Q: What does DFT-PBEsol give for CaBaGeS4 in P2_1/m, No. 11 (-1% uniaxial strain parallel to [100])?
A: The mean electron effective mass is 0.71 electron masses.

In experiments on SiC (R3m), the electron mass is 1 m_e (15R).
Q: What does BLYP give for 15R-SiC in R3m?
A: The mean electron effective mass is 0.37 electron masses.

Task: estimate the TASK result for SnSrBaS4 in I4mm, No. 107.
Answer: mean electron effective mass 0.53 electron masses

Q: What does vdW-DF3-opt2 give for ScB2N3 in P6_3/m, No. 176?
A: The mean electron effective mass is 0.42 electron masses.

Task: estimate the DFT-r2SCAN result for Rb2AgTlF6 in C2/m (+2% uniaxial strain along [100], other dimensions held).
Answer: mean electron effective mass 0.54 electron masses

Task: estimate the DFT-PBEsol result for BeZn4Se2Te3 in R3m.
Answer: mean electron effective mass 0.11 electron masses

Task: estimate the DFT-HSE06 result for RbCsH2Cl4 in I422, No. 97 (at 1.5 GPa).
Answer: mean electron effective mass 0.42 electron masses

Q: What does DFT-HSE06 give for Mg2CsI5 in C2, No. 5?
A: The mean electron effective mass is 0.34 electron masses.

Task: estimate the r2SCAN+rVV10 result for BN in Fmm2, No. 42 (shear strain of +3% between the [100] and [010] directions).
Answer: mean electron effective mass 0.45 electron masses

Task: estimate the rVV10 result for C2H6Zn in P2_1/c, No. 14.
Answer: mean electron effective mass 1.08 electron masses

Q: What does DFT (LDA) give for GaSCl in Amm2, No. 38 (+1.5% biaxial strain parallel to (001), zero out-of-plane strain)?
A: The mean electron effective mass is 0.35 electron masses.

Task: estimate the DFT-PBEsol result for Ge3SnHf2O9 in P4/mmm, No. 123 (at 1.5 GPa) (remark: doubtful).
Answer: mean electron effective mass 0.28 electron masses

Task: estimate the DFT-PBEsol result for BiBa4I5 in Immm, No. 71.
Answer: mean electron effective mass 0.39 electron masses

Q: What does DFT-PBEsol give for CuAuCs2Te2 in C2/m, No. 12?
A: The mean electron effective mass is 0.30 electron masses.

Task: estimate the vdW-DF-cx result for RbFeF6 in R-3 (remark: doubtful).
Answer: mean electron effective mass 5.46 electron masses

Q: What does TASK give for WLa2O6 in Pmn2_1, No. 31 ((001) biaxial strain, ε = -0.75%)?
A: The mean electron effective mass is 1.79 electron masses.

Task: estimate the DFT-PBEsol result for CdK2GeSe3S in P2, No. 3.
Answer: mean electron effective mass 0.45 electron masses

Q: What does AK13 give for NO2 in P-1 (at 6 GPa) (remark: doubtful)?
A: The mean electron effective mass is 3.36 electron masses.

Q: What does DFT-r2SCAN give for Hg3Be2S4Se in Imm2, No. 44?
A: The mean electron effective mass is 0.13 electron masses.

Q: What does r2SCAN-L give for LiAg2BiCl6 in R3?
A: The mean electron effective mass is 0.95 electron masses.

Q: What does BLYP give for ZnMgLi2Na2Te4 in Cm, No. 8 (+3.6% uniaxial strain parallel to [010])?
A: The mean electron effective mass is 0.17 electron masses.

Task: estimate the DFT-PBEsol result for Zn5MgSe2Te4 in P3m1, No. 156.
Answer: mean electron effective mass 0.11 electron masses

Q: What does TM give for C10H22Cl4Se2Sn in C2/c, No. 15?
A: The mean electron effective mass is 7.21 electron masses.

Q: What does WC give for high-pressure δ-V2O5?
A: The mean electron effective mass is 1.19 electron masses.